Relaxed structures from a DFT study of a Ge dangling bond (backed by two Si and one Ge) near the interface of SiO2 on relaxed Si0.75Ge0.25(001)

They can include metastable forms and reference structures, such as a clean host or a free molecule. Learned potentials proposed many of the starting structures, and made any amorphous part.

A reaction's end (Ge24H6NO72Si112, net moment 1 μB), relaxed in r2SCAN:
215
Lattice="10.9898 0 0 0 10.9898 0 0.0872 0.6446 30.3031" pbc="T T T"
H 2.73 8.336 0.025
O 10.64 5.231 0.119
O 10.917 0.369 0.31
O 5.283 9.128 0.433
O 3.503 10.958 0.39
Ge 6.607 1.207 0.548
Ge 1.726 7.312 0.54
Si 4.694 4.699 0.718
Si 6.568 6.266 0.724
Si 9.864 10.191 0.785
Si 0.949 1.532 0.858
Si 9.505 4.362 0.892
Si 5.771 8.232 1.726
Si 2.739 0.4 1.813
Si 5.602 2.905 1.948
Si 2.876 5.697 1.891
Si 0.114 8.495 1.921
Si 8.206 0.206 2.053
Si 10.818 2.969 2.205
Si 8.211 5.666 2.257
Si 4.216 7.1 3.236
Si 1.545 9.82 3.238
Si 4.156 1.607 3.274
Si 1.451 4.333 3.272
Si 9.697 7.147 3.321
Si 6.947 9.664 3.276
Si 9.528 1.545 3.493
Si 6.941 4.156 3.471
Ge 5.514 0.114 4.609
Si 2.869 8.455 4.643
Ge 0.077 0.137 4.669
Si 2.811 2.968 4.663
Ge 5.516 5.647 4.682
Ge 0.064 5.698 4.673
Si 8.348 8.451 4.724
Si 8.283 2.906 4.891
Ge 6.881 1.484 6.14
Ge 1.453 1.578 6.071
Si 4.145 4.295 6.101
Si 9.697 4.315 6.124
Ge 6.962 7.04 6.079
Ge 1.475 7.094 6.068
Si 4.174 9.783 6.079
Si 9.695 9.784 6.116
Si 5.557 8.435 7.438
Si 2.829 0.169 7.451
Si 0.07 2.945 7.465
Si 5.515 2.923 7.473
Si 2.813 5.677 7.462
Si 8.329 5.664 7.482
Si 0.07 8.432 7.479
Si 8.331 11.139 7.485
Si 4.161 1.558 8.828
Si 9.685 1.567 8.809
Si 1.456 4.291 8.809
Si 6.951 4.266 8.808
Si 4.185 7.068 8.795
Si 9.676 7.058 8.825
Si 1.469 9.788 8.823
Si 6.949 9.768 8.807
Si 2.826 2.95 10.179
Si 8.341 2.927 10.181
Ge 0.052 5.64 10.188
Ge 5.547 5.658 10.166
Si 2.847 8.428 10.188
Si 8.307 8.43 10.172
Ge 0.074 11.17 10.198
Ge 5.567 11.157 10.187
Si 9.659 9.774 11.543
Ge 1.482 1.601 11.618
Ge 6.98 1.571 11.608
Si 4.173 4.29 11.569
Si 9.677 4.263 11.593
Ge 1.477 7.024 11.586
Ge 6.944 7.058 11.587
Si 4.202 9.777 11.584
Si 5.575 2.997 12.936
Si 8.325 5.647 12.931
Si 11.009 8.399 12.877
Si 2.891 11.177 12.947
Si 0.076 2.97 13.008
Si 2.832 5.608 12.993
Si 5.537 8.415 12.982
Si 8.36 11.132 12.964
Si 1.417 9.775 14.136
Si 4.284 1.601 14.294
Si 9.691 1.574 14.308
Si 6.916 4.381 14.321
Si 4.142 7.033 14.333
Si 9.697 6.991 14.269
Si 7.001 9.724 14.299
Si 1.473 4.28 14.432
Si 8.318 2.991 15.593
Si 2.691 8.418 15.566
Ge 0.112 11.14 15.624
Si 2.854 2.836 15.746
Si 8.367 8.346 15.655
Ge 5.709 11.174 15.654
Ge 0.099 5.742 15.81
Ge 5.568 5.789 15.785
Ge 3.781 10.152 16.708
Si 2.039 0.828 16.839
Si 10.144 9.337 16.82
Si 7.151 1.571 17.002
Si 4.301 4.212 17.041
Si 0.912 7.734 16.968
Ge 9.767 4.133 17.096
Si 7.034 7.124 17.198
O 8.396 0.947 17.909
O 7.742 6.003 18.11
O 3.501 5.065 18.245
O 6.382 8.25 18.226
H 3.982 9.753 18.158
Si 5.515 2.617 18.266
O 9.759 9.737 18.387
O 1.86 0.701 18.511
O 1.113 7.736 18.636
O 4.364 1.529 18.729
Si 8.844 10.888 19.046
Si 8.891 5.24 19.078
O 1.046 5.249 19.156
O 2.219 3.007 19.333
Si 2.902 1.553 19.414
Si 2.473 4.576 19.385
O 9.841 6.521 19.484
Si 0.441 6.666 19.647
O 7.479 10.261 19.643
O 6.088 3.218 19.66
Si 6.487 8.989 19.66
H 10.925 3.402 19.762
O 9.7 0.679 20.205
N 10.076 3.744 20.197
O 5.023 9.52 20.155
H 9.459 2.945 20.306
O 7.927 4.924 20.37
Si 6.523 4.29 20.77
O 7.027 7.983 20.821
O 2.923 4.895 20.898
O 5.434 5.464 20.877
O 3.684 7.399 20.934
O 3.09 1.155 20.96
H 10.306 4.069 21.135
O 0.807 6.889 21.209
Si 4.18 8.868 21.383
Si 4.02 5.915 21.467
Si 10.236 11.271 21.689
O 2.885 9.714 21.817
O 9.899 9.708 21.857
O 0.827 0.469 21.954
Si 2.421 11.239 22.112
O 6.652 3.474 22.155
Si 6.719 8.023 22.411
O 5.243 8.685 22.617
O 9.42 1.143 22.782
Si 0.419 6.636 22.752
O 6.807 6.527 22.988
O 10.892 5.134 23.119
O 3.981 5.859 23.072
O 10.083 7.47 23.097
O 7.809 8.903 23.211
Si 9.418 8.913 23.17
O 2.938 0.622 23.595
Si 6.295 3.097 23.675
O 1.691 6.987 23.697
O 4.933 2.258 23.781
Si 9.013 1.821 24.194
O 7.445 2.13 24.238
O 9.849 3.173 24.342
Si 3.049 6.335 24.306
Si 10.006 4.759 24.443
Si 7.017 5.869 24.448
O 6.199 4.473 24.53
O 9.952 9.556 24.518
O 8.584 5.512 24.574
Si 3.886 1.398 24.654
O 2.74 5.034 25.192
O 3.853 7.411 25.203
O 9.323 0.89 25.467
O 2.971 2.439 25.477
O 6.463 6.936 25.544
O 4.624 11.422 25.738
O 10.825 5.132 25.776
Si 10.062 10.494 25.793
O 0.652 10.724 26.03
Si 3.131 3.86 26.215
Si 5.1 7.517 26.243
O 5.21 9.06 26.72
O 4.596 4.048 26.868
O 9.402 9.799 27.1
Si 4.474 10.47 27.057
O 2.891 10.252 27.31
Si 10.567 5.115 27.366
Si 1.422 10.87 27.444
O 2.159 3.899 27.476
O 4.836 6.589 27.541
O 9.071 5.64 27.703
O 1.372 1.428 27.844
O 10.709 3.602 27.976
Si 5.13 5.06 28.01
O 0.655 6.151 28.011
O 6.702 4.706 28.117
Si 1.175 2.949 28.304
O 5.053 11.106 28.448
O 0.607 9.999 28.535
Si 10.04 9.517 28.56
Si 7.944 5.429 28.841
O 10.075 7.971 28.981
Si 0.31 6.965 29.376
O 4.436 4.882 29.461
O 7.375 6.812 29.51
H 7.408 2.38 29.617
O 9.229 10.328 29.695
O 1.544 3.038 29.864
O 8.56 4.479 30.018
Si 5.064 11.23 30.09

A reaction's end (Ge24H6NO72Si112, net moment 1 μB), relaxed in r2SCAN:
215
Lattice="10.9898 0 0 0 10.9898 0 0.0872 0.6446 30.3031" pbc="T T T"
H 2.729 8.338 0.04
O 10.635 5.24 0.138
O 10.911 0.364 0.306
O 5.283 9.12 0.437
O 3.505 10.949 0.387
Ge 1.725 7.312 0.549
Ge 6.604 1.204 0.55
Si 4.688 4.699 0.71
Si 6.565 6.259 0.725
Si 0.951 1.528 0.836
Si 9.86 10.186 0.786
Si 9.503 4.359 0.898
Si 5.768 8.225 1.73
Si 2.733 0.396 1.805
Si 5.591 2.902 1.944
Si 2.872 5.693 1.892
Si 0.107 8.491 1.927
Si 8.201 0.201 2.054
Si 10.82 2.96 2.195
Si 8.202 5.657 2.263
Si 4.208 7.096 3.239
Si 1.536 9.82 3.239
Si 4.145 1.603 3.271
Si 1.442 4.329 3.269
Si 9.684 7.143 3.324
Si 6.939 9.661 3.277
Si 9.524 1.544 3.488
Si 6.925 4.152 3.473
Ge 5.5 0.108 4.608
Si 2.856 8.451 4.644
Ge 0.065 0.133 4.671
Si 2.797 2.962 4.662
Ge 5.501 5.642 4.687
Ge 0.05 5.69 4.672
Si 8.334 8.446 4.727
Si 8.272 2.901 4.889
Ge 6.866 1.48 6.137
Ge 1.437 1.575 6.072
Si 4.125 4.289 6.102
Si 9.679 4.312 6.126
Ge 6.943 7.038 6.083
Ge 1.457 7.088 6.066
Si 4.157 9.779 6.081
Si 9.679 9.781 6.117
Si 5.535 8.43 7.445
Si 2.809 0.164 7.453
Si 0.051 2.938 7.467
Si 5.494 2.915 7.469
Si 2.791 5.671 7.463
Si 8.305 5.661 7.485
Si 0.049 8.425 7.476
Si 8.31 11.133 7.486
Si 4.141 1.554 8.829
Si 9.664 1.561 8.811
Si 1.432 4.287 8.814
Si 6.922 4.262 8.806
Si 4.159 7.06 8.8
Si 9.649 7.06 8.826
Si 1.446 9.777 8.819
Si 6.926 9.768 8.813
Si 2.805 2.943 10.181
Si 8.311 2.923 10.174
Ge 5.515 5.647 10.173
Ge 11.008 5.637 10.185
Si 2.817 8.417 10.192
Si 8.279 8.429 10.18
Ge 0.048 11.152 10.195
Ge 5.541 11.155 10.195
Ge 1.455 1.586 11.604
Ge 6.955 1.578 11.612
Si 4.136 4.285 11.586
Si 9.637 4.263 11.586
Ge 1.435 7.014 11.59
Ge 6.911 7.052 11.588
Si 4.173 9.768 11.584
Si 9.627 9.774 11.557
Si 8.285 5.645 12.941
Si 10.972 8.389 12.886
Si 2.861 11.166 12.946
Si 11.018 2.945 12.97
Si 5.552 3 12.95
Si 2.77 5.586 13.003
Si 5.5 8.401 12.983
Si 8.329 11.144 12.976
Si 1.387 9.762 14.136
Si 4.286 1.568 14.286
Si 9.667 1.584 14.327
Si 4.074 7.026 14.318
Si 9.655 6.985 14.286
Si 6.973 9.72 14.288
Si 6.87 4.399 14.353
Si 1.357 4.189 14.508
Si 8.276 3.01 15.617
H 0.833 3.127 15.605
Si 2.651 8.412 15.569
Ge 0.107 11.133 15.623
Si 8.348 8.376 15.654
Ge 5.678 11.138 15.662
Si 2.9 2.787 15.762
Ge 5.477 5.813 15.801
Ge 11.033 5.752 15.833
Ge 3.736 10.143 16.72
Si 2.016 0.836 16.874
Si 10.127 9.35 16.854
Si 7.104 1.563 16.991
Si 0.884 7.713 16.977
Si 4.226 4.238 17.099
Ge 9.684 4.176 17.193
Si 6.882 7.277 17.156
N 10.821 2.801 17.743
H 10.269 1.954 17.78
O 8.342 0.941 17.921
O 3.284 5.056 18.216
O 7.495 6.175 18.18
O 6.299 8.438 18.181
H 3.945 9.716 18.161
Si 5.494 2.626 18.282
O 9.72 9.76 18.411
O 1.871 0.68 18.544
O 1.126 7.584 18.626
O 4.374 1.507 18.726
H 0.185 2.955 18.679
Si 8.705 5.458 18.97
Si 8.82 10.919 19.089
O 0.865 5.094 19.322
Si 2.371 4.536 19.449
Si 2.933 1.5 19.456
O 2.272 2.957 19.474
O 9.761 6.604 19.462
O 6.157 3.141 19.67
Si 0.373 6.604 19.671
Si 6.435 9.07 19.668
O 7.467 10.307 19.722
O 9.714 0.709 20.213
O 4.99 9.604 20.201
O 8.078 4.782 20.313
Si 6.63 4.211 20.765
O 6.962 7.981 20.765
O 2.942 4.95 20.89
O 5.516 5.377 20.853
O 3.806 7.386 20.896
O 3.171 1.04 20.973
O 0.771 6.916 21.199
Si 4.11 5.896 21.435
Si 4.187 8.867 21.411
Si 10.265 11.302 21.693
O 9.962 9.726 21.849
O 2.855 9.64 21.875
O 0.861 0.497 21.954
Si 2.44 11.191 22.137
O 6.767 3.436 22.165
Si 6.731 8.028 22.375
O 5.264 8.694 22.635
O 9.449 1.131 22.817
Si 0.443 6.642 22.753
O 6.85 6.532 22.949
O 4.056 5.86 23.044
O 10.934 5.148 23.134
O 10.121 7.49 23.124
O 7.837 8.917 23.128
Si 9.446 8.93 23.148
O 2.98 0.591 23.606
O 1.753 6.992 23.646
Si 6.352 3.081 23.68
O 4.992 2.231 23.761
Si 9.065 1.83 24.223
O 7.495 2.14 24.294
Si 3.1 6.331 24.266
O 9.905 3.179 24.362
Si 10.04 4.767 24.438
Si 7.043 5.869 24.415
O 6.214 4.478 24.496
O 9.908 9.578 24.517
Si 3.932 1.389 24.643
O 8.604 5.5 24.552
O 2.774 5.035 25.155
O 3.887 7.408 25.177
O 3.013 2.444 25.441
O 9.387 0.917 25.507
O 6.491 6.941 25.508
O 4.658 11.428 25.747
O 10.836 5.164 25.781
Si 10.078 10.491 25.799
O 0.68 10.659 26.019
Si 3.15 3.862 26.186
Si 5.13 7.518 26.218
O 5.235 9.059 26.705
O 4.606 4.052 26.86
O 9.414 9.799 27.105
Si 4.499 10.465 27.055
O 2.916 10.246 27.313
O 2.159 3.886 27.435
Si 10.574 5.117 27.366
Si 1.439 10.85 27.433
O 4.87 6.592 27.519
O 9.079 5.643 27.71
O 1.367 1.417 27.8
O 10.712 3.597 27.959
Si 5.141 5.064 28
O 0.667 6.136 28.032
O 6.71 4.698 28.121
Si 1.179 2.937 28.27
O 0.622 9.998 28.54
O 5.072 11.094 28.452
Si 10.053 9.515 28.562
Si 7.95 5.425 28.843
O 10.085 7.969 28.981
O 4.435 4.898 29.448
Si 0.313 6.961 29.387
O 7.377 6.806 29.515
H 7.404 2.38 29.621
O 9.234 10.32 29.696
O 1.549 3.017 29.833
O 8.565 4.474 30.021
Si 5.068 11.221 30.092

A reaction's end (Ge24H6NO72Si112, net moment 1 μB), relaxed in r2SCAN:
215
Lattice="10.9898 0 0 0 10.9898 0 0.0872 0.6446 30.3031" pbc="T T T"
H 2.732 8.337 0.029
O 10.636 5.24 0.126
O 10.922 0.368 0.304
O 5.297 9.123 0.429
O 3.511 10.951 0.391
Ge 6.611 1.209 0.554
Ge 1.732 7.316 0.555
Si 4.697 4.707 0.717
Si 6.575 6.266 0.733
Si 0.961 1.53 0.847
Si 9.869 10.192 0.789
Si 9.509 4.362 0.903
Si 5.775 8.234 1.734
Si 2.743 0.398 1.814
Si 5.598 2.908 1.95
Si 2.882 5.699 1.901
Si 0.115 8.498 1.932
Si 8.211 0.207 2.058
Si 10.831 2.966 2.201
Si 8.213 5.663 2.268
Si 4.218 7.106 3.243
Si 1.548 9.824 3.245
Si 4.154 1.609 3.278
Si 1.454 4.335 3.278
Si 9.696 7.149 3.331
Si 6.95 9.666 3.282
Si 9.533 1.55 3.495
Si 6.936 4.156 3.479
Ge 5.51 0.113 4.612
Si 2.867 8.456 4.648
Ge 0.073 0.135 4.676
Si 2.808 2.968 4.667
Ge 5.51 5.647 4.69
Ge 0.061 5.696 4.681
Si 8.346 8.451 4.73
Si 8.281 2.905 4.894
Ge 6.879 1.486 6.147
Ge 1.448 1.581 6.079
Si 4.136 4.293 6.109
Si 9.688 4.314 6.135
Ge 6.956 7.044 6.089
Ge 1.472 7.097 6.077
Si 4.167 9.782 6.086
Si 9.688 9.782 6.126
Si 5.544 8.436 7.445
Si 2.82 0.164 7.456
Si 0.058 2.94 7.472
Si 5.504 2.921 7.475
Si 2.803 5.67 7.467
Si 8.317 5.662 7.488
Si 0.056 8.428 7.484
Si 8.323 11.133 7.491
Si 4.147 1.56 8.83
Si 9.671 1.564 8.818
Si 1.447 4.284 8.814
Si 6.942 4.262 8.81
Si 4.165 7.071 8.798
Si 9.656 7.064 8.83
Si 1.461 9.777 8.824
Si 6.94 9.767 8.814
Si 2.809 2.943 10.174
Si 8.324 2.925 10.175
Ge 5.523 5.649 10.161
Ge 11.014 5.629 10.181
Si 2.829 8.421 10.184
Si 8.292 8.429 10.172
Ge 0.056 11.151 10.197
Ge 5.547 11.153 10.186
Ge 1.466 1.591 11.612
Ge 6.962 1.583 11.608
Si 4.144 4.282 11.568
Si 9.648 4.255 11.595
Ge 1.445 7.019 11.58
Ge 6.925 7.055 11.579
Si 4.18 9.768 11.577
Si 9.634 9.767 11.556
Si 5.544 2.998 12.933
Si 8.292 5.633 12.918
Si 10.97 8.377 12.879
Si 2.873 11.161 12.932
Si 0.047 2.954 12.989
Si 2.792 5.592 12.97
Si 5.505 8.406 12.961
Si 8.335 11.139 12.957
Si 1.399 9.752 14.114
Si 4.267 1.584 14.28
Si 9.674 1.576 14.315
Si 6.863 4.404 14.326
Si 4.084 7.034 14.29
Si 9.652 6.962 14.277
Si 6.979 9.719 14.269
Si 1.459 4.235 14.411
Si 8.236 2.976 15.58
Si 2.652 8.396 15.551
Si 8.341 8.359 15.641
Ge 0.098 11.1 15.61
Ge 5.685 11.144 15.636
Si 2.852 2.816 15.735
Ge 0.103 5.716 15.791
Ge 5.473 5.814 15.777
Ge 3.775 10.105 16.699
Si 2.059 0.784 16.81
Si 10.117 9.321 16.843
Si 7.092 1.55 16.995
Si 0.89 7.695 16.97
Si 4.219 4.241 17.067
Ge 9.577 4.272 17.109
Si 6.858 7.287 17.137
H 10.741 2.02 17.319
O 8.356 0.968 17.932
N 10.607 2.789 17.98
O 3.304 5.074 18.209
O 7.471 6.206 18.195
O 6.277 8.448 18.168
H 3.926 9.74 18.165
Si 5.481 2.636 18.26
H 0.53 3.046 18.354
O 9.708 9.744 18.403
O 1.849 0.691 18.491
O 1.125 7.591 18.626
O 4.35 1.526 18.711
H 10.074 2.404 18.759
Si 8.679 5.495 18.973
Si 8.811 10.904 19.074
O 0.875 5.105 19.312
Si 2.901 1.515 19.413
O 2.205 2.972 19.371
Si 2.389 4.556 19.432
O 9.762 6.603 19.466
O 6.13 3.16 19.655
Si 0.377 6.613 19.672
Si 6.421 9.069 19.656
O 7.453 10.311 19.707
O 9.711 0.719 20.191
O 4.975 9.598 20.191
O 8.077 4.761 20.292
Si 6.616 4.216 20.756
O 5.524 5.401 20.849
O 6.957 7.988 20.756
O 3.115 1.087 20.942
O 2.97 4.908 20.881
O 3.776 7.382 20.901
O 0.777 6.91 21.199
Si 4.109 5.895 21.438
Si 4.172 8.867 21.404
Si 10.248 11.308 21.687
O 9.931 9.735 21.828
O 0.842 0.499 21.946
O 2.852 9.669 21.85
Si 2.427 11.216 22.121
O 6.757 3.44 22.152
Si 6.723 8.031 22.369
O 5.252 8.691 22.622
O 9.43 1.146 22.797
Si 0.444 6.651 22.759
O 6.849 6.536 22.941
O 4.045 5.851 23.042
O 10.935 5.159 23.14
O 10.122 7.506 23.109
O 7.827 8.922 23.123
Si 9.436 8.941 23.142
O 2.974 0.62 23.583
O 1.757 7.006 23.643
O 4.983 2.245 23.749
Si 6.344 3.091 23.674
Si 9.054 1.838 24.215
O 7.485 2.144 24.281
O 9.893 3.187 24.341
Si 3.099 6.337 24.271
Si 10.039 4.772 24.443
Si 7.046 5.88 24.413
O 6.218 4.489 24.486
O 8.607 5.516 24.544
O 9.91 9.598 24.5
Si 3.926 1.405 24.638
O 2.766 5.048 25.162
O 3.896 7.417 25.166
O 3.01 2.462 25.434
O 9.38 0.922 25.493
O 6.495 6.956 25.499
O 4.652 11.438 25.734
O 10.835 5.156 25.785
Si 10.079 10.5 25.795
O 0.679 10.678 26.008
Si 3.151 3.875 26.193
Si 5.135 7.531 26.216
O 5.239 9.073 26.691
O 4.61 4.069 26.854
O 9.417 9.804 27.097
Si 4.499 10.477 27.052
O 2.916 10.249 27.291
O 2.165 3.893 27.443
Si 10.578 5.119 27.376
Si 1.442 10.859 27.425
O 4.875 6.603 27.512
O 9.081 5.642 27.711
O 1.38 1.426 27.791
O 10.72 3.598 27.964
Si 5.148 5.076 28.003
O 0.672 6.143 28.027
O 6.715 4.709 28.115
Si 1.187 2.94 28.28
O 5.067 11.103 28.448
O 0.626 10.005 28.526
Si 10.058 9.521 28.56
Si 7.955 5.43 28.85
O 10.093 7.974 28.969
O 4.442 4.912 29.448
Si 0.321 6.968 29.387
O 7.382 6.811 29.516
H 7.406 2.381 29.619
O 9.244 10.328 29.692
O 1.561 3.016 29.838
O 8.568 4.476 30.024
Si 5.074 11.227 30.096

A reaction's end (Ge24H6NO72Si112, net moment 1 μB), relaxed in r2SCAN:
215
Lattice="10.9898 0 0 0 10.9898 0 0.0872 0.6446 30.3031" pbc="T T T"
H 2.725 8.35 0.035
O 10.632 5.253 0.135
O 10.907 0.373 0.301
O 5.283 9.131 0.428
O 3.503 10.958 0.383
Ge 6.599 1.216 0.544
Ge 1.721 7.324 0.542
Si 4.686 4.712 0.704
Si 6.565 6.271 0.719
Si 0.948 1.536 0.831
Si 9.856 10.195 0.78
Si 9.501 4.369 0.895
Si 5.764 8.237 1.723
Si 2.729 0.406 1.8
Si 5.586 2.914 1.939
Si 2.868 5.705 1.886
Si 0.103 8.502 1.921
Si 8.197 0.213 2.047
Si 10.819 2.971 2.189
Si 8.199 5.668 2.258
Si 4.204 7.108 3.232
Si 1.531 9.831 3.234
Si 4.139 1.616 3.266
Si 1.439 4.342 3.263
Si 9.68 7.155 3.319
Si 6.934 9.674 3.271
Si 9.52 1.555 3.482
Si 6.92 4.164 3.468
Ge 5.496 0.121 4.601
Si 2.852 8.463 4.638
Ge 0.059 0.145 4.666
Si 2.792 2.976 4.657
Ge 0.046 5.703 4.666
Ge 5.496 5.655 4.681
Si 8.329 8.46 4.721
Si 8.267 2.913 4.883
Ge 6.861 1.494 6.132
Ge 1.43 1.591 6.066
Si 4.121 4.304 6.097
Si 9.675 4.325 6.119
Ge 1.452 7.103 6.061
Ge 6.938 7.053 6.076
Si 4.152 9.793 6.074
Si 9.672 9.795 6.113
Si 2.805 0.181 7.443
Si 5.53 8.446 7.439
Si 5.491 2.931 7.465
Si 0.042 2.951 7.464
Si 2.784 5.684 7.458
Si 8.303 5.676 7.476
Si 0.045 8.44 7.473
Si 8.303 11.147 7.483
Si 4.135 1.569 8.823
Si 9.652 1.575 8.812
Si 1.424 4.299 8.808
Si 6.923 4.278 8.797
Si 4.153 7.076 8.791
Si 9.644 7.072 8.822
Si 1.44 9.801 8.811
Si 6.919 9.783 8.811
Si 8.302 2.941 10.179
Si 2.795 2.953 10.174
Ge 11 5.647 10.183
Ge 5.517 5.664 10.158
Si 2.813 8.445 10.176
Si 8.275 8.443 10.176
Ge 0.041 11.171 10.195
Ge 5.535 11.173 10.194
Ge 1.444 1.605 11.61
Ge 6.938 1.599 11.622
Si 4.139 4.298 11.56
Si 9.632 4.274 11.596
Ge 1.427 7.049 11.562
Ge 6.905 7.067 11.58
Si 4.164 9.791 11.58
Si 9.62 9.789 11.555
Si 2.786 5.633 12.945
Si 8.269 5.652 12.937
Si 10.959 8.394 12.885
Si 2.841 11.179 12.948
Si 0.042 2.978 12.997
Si 5.514 3.01 12.967
Si 5.501 8.427 12.972
Si 8.333 11.172 12.974
Si 1.368 9.772 14.134
Si 4.224 1.587 14.308
Si 9.673 1.604 14.341
Si 4.083 7.044 14.299
Si 9.645 6.979 14.285
Si 6.966 9.753 14.277
Si 1.448 4.305 14.379
Si 6.855 4.407 14.352
Si 2.64 8.407 15.548
Si 8.257 3.012 15.617
Si 8.34 8.392 15.639
Ge 0.095 11.136 15.637
Ge 5.653 11.161 15.654
Ge 0.061 5.711 15.8
Ge 5.48 5.837 15.797
Si 2.739 2.921 15.868
Ge 3.751 10.106 16.717
Si 10.123 9.335 16.849
Si 2.029 0.776 16.87
H 1.684 3.37 16.908
Si 7.098 1.554 16.991
Si 0.879 7.688 16.955
Si 4.255 4.267 17.115
Si 6.881 7.299 17.142
Ge 9.674 4.166 17.183
N 10.709 2.741 17.783
O 8.326 0.894 17.905
H 10.083 1.962 17.937
O 7.5 6.204 18.168
O 6.293 8.455 18.169
H 3.95 9.688 18.161
Si 5.503 2.63 18.276
O 3.373 5.073 18.294
O 9.712 9.727 18.411
O 1.878 0.671 18.54
O 1.13 7.58 18.604
O 4.374 1.513 18.706
H 0.17 2.941 18.666
Si 8.703 5.47 18.949
Si 8.814 10.89 19.086
O 0.894 5.095 19.304
Si 2.94 1.498 19.447
O 9.774 6.595 19.449
O 2.275 2.953 19.481
Si 2.397 4.534 19.467
O 6.155 3.129 19.676
Si 0.386 6.598 19.654
Si 6.426 9.063 19.665
O 7.465 10.293 19.738
O 9.711 0.695 20.197
O 4.979 9.592 20.198
O 8.07 4.787 20.286
Si 6.631 4.211 20.758
O 6.948 7.963 20.753
O 2.928 4.935 20.931
O 5.508 5.367 20.855
O 3.797 7.375 20.905
O 3.189 1.027 20.961
O 0.776 6.915 21.184
Si 4.107 5.886 21.448
Si 4.182 8.857 21.414
Si 10.272 11.304 21.678
O 9.974 9.728 21.844
O 0.869 0.504 21.932
O 2.854 9.637 21.88
Si 2.446 11.192 22.127
O 6.786 3.445 22.162
Si 6.73 8.02 22.365
O 5.266 8.688 22.631
Si 0.451 6.645 22.74
O 9.46 1.137 22.802
O 6.854 6.526 22.943
O 10.941 5.154 23.13
O 4.072 5.863 23.058
O 10.132 7.494 23.113
O 7.841 8.913 23.104
Si 9.449 8.93 23.137
O 2.98 0.603 23.595
O 1.762 6.999 23.63
O 4.995 2.239 23.749
Si 6.361 3.081 23.673
Si 9.07 1.833 24.209
O 7.497 2.127 24.281
O 9.896 3.189 24.347
Si 3.103 6.341 24.266
Si 10.043 4.776 24.431
Si 7.048 5.872 24.412
O 6.231 4.474 24.499
O 9.895 9.576 24.513
Si 3.934 1.401 24.632
O 8.612 5.519 24.551
O 2.767 5.05 25.159
O 3.883 7.422 25.179
O 3.016 2.458 25.429
O 9.402 0.925 25.493
O 6.487 6.946 25.5
O 4.656 11.439 25.739
O 10.839 5.162 25.777
Si 10.08 10.493 25.79
O 0.682 10.652 26.009
Si 3.149 3.873 26.181
Si 5.131 7.53 26.213
O 5.24 9.071 26.698
O 4.604 4.067 26.855
Si 4.499 10.475 27.047
O 9.411 9.811 27.099
O 2.918 10.251 27.307
O 2.159 3.887 27.43
Si 10.574 5.12 27.362
Si 1.439 10.852 27.423
O 4.874 6.606 27.517
O 9.078 5.647 27.706
O 1.363 1.42 27.787
O 10.711 3.601 27.957
Si 5.14 5.077 27.995
O 0.665 6.14 28.029
O 6.707 4.707 28.119
Si 1.177 2.938 28.263
O 5.07 11.107 28.445
O 0.621 10.004 28.533
Si 10.052 9.524 28.555
Si 7.949 5.434 28.839
O 10.082 7.977 28.971
O 4.432 4.911 29.443
Si 0.31 6.97 29.38
O 7.378 6.816 29.509
H 7.399 2.394 29.615
O 9.232 10.327 29.69
O 1.55 3.018 29.825
O 8.563 4.484 30.018
Si 5.065 11.233 30.085
